Simulation summary

crystal & case & method & shortest gallium–carboxyl oxygen bond length [Å] & longest Ga–O(carboxyl) bond length [Å] & shortest bond length from Ga to the ligand's amine N [Å] & longest bond length from Ga to the ligand's amine N [Å] & shortest gallium–water bond length [Å] & greatest gallium–oxygen bond length to an aqua ligand [Å] \\
\hline
aqueous-phase [Ga(C$_2$H$_4$NO$_2$)$_2$(H$_2$O)$_2$]+ & octahedral, singlet, ligand bound by 2 amine N and 2 carboxyl O; ligand, in any protonation state: glycinate & B3LYP-D4/C-PCM with no outer waters & 1.953 & 1.964 & 2.054 & 2.065 & 2.074 & 2.079 \\